transition-state theory on r2SCAN+rVV10 gives pentakis(dimethylamido)tantalum adsorbed on pristine W(110) (1.13 nm² supercell) (remark: the adsorbed molecule has a nearly broken bond) an Arrhenius activation energy of molecular desorption at 250 °C of 2.68 eV, a log10 of the pre-exponential for desorption of the adsorbed molecule without reaction, in s⁻¹, at 250 °C of 22.4, a log10 of the molecular desorption rate constant in s⁻¹ at 150 °C of -9.5, a log10 of the molecular desorption rate constant in s⁻¹ at 250 °C of -3.4, a log10 of the molecular desorption rate constant in s⁻¹ at 350 °C of 0.8 and a log10 of the molecular desorption rate constant in s⁻¹ at 450 °C of 3.7.
PBEsol + Landauer transport gives Si substituting for Al at the (101)[010] symmetric tilt grain boundary in θ-CuAl2 (4.34 solute atoms per nm²) (remark: the same calculation in r2SCAN missed its lab check on pure metals' clean boundaries; a lower structure of the clean boundary exists; may not be converged) a ΔRA relative to the clean boundary of 0.107 fΩ m², an AR of 0.745 fΩ m², a mean electron reflectivity of 43.0 % and a conductance per area from the Landauer formula of 0.5772 ×10¹⁵ S/m².
LC-ωPBE-D3(BJ)/SMD//B3LYP-D4 with no outer waters predicts that the aqueous conversion of [SbCl(OH)2] (trigonal pyramidal, singlet) to [SbCl(OH)2(H2O)] (seesaw, singlet) (any H2O consumed or released counted as liquid water) (remark: not checked against measurements) has a ΔG⦵ at 25 °C of 7.2 kJ/mol.
HSE06-D3//r2SCAN+rVV10 predicts that NMe3 adsorbed on Si(100)-(2×1), with one Cl on each dimer atom (adsorbed as the whole molecule, 0.85 per square nanometre) (remark: not checked against measurements) has an adsorption energy, defined as E(adsorbate/surface) − E(surface) − E(free adsorbate) of -0.28 eV.